Simulation summary

* Nb<sub>4</sub>S<sub>9</sub>Br<sub>8</sub> (No. 107): r2SCAN+rVV10 mean Bader basin volume (Nb) 12.0 Å³, mean Bader basin volume (S) 24.7 Å³, mean Bader basin volume (Br) 36.8 Å³
* Pt<sub>6</sub>Cu<sub>5</sub>In (No. 10): r²SCAN mean Bader basin volume (Pt) 17.5 Å³, mean Bader basin volume (Cu) 10.4 Å³, mean Bader basin volume (In) 12.7 Å³
* Ca3SbO6 (R-3): r²SCAN mean Bader basin volume (Ca) 12.2 Å³, mean Bader basin volume (Sb) 8.9 Å³, mean Bader basin volume (O) 16.4 Å³
* LaBS3 (Pna21): r²SCAN mean Bader basin volume (La) 20.6 Å³, mean Bader basin volume (B) 4.2 Å³, mean Bader basin volume (S) 27.3 Å³